Simulation summary

monoclinic Ba2Bi2O5 (barium bismuth oxide) in P2_1/c by r²SCANh → calculated band gap 2.9 eV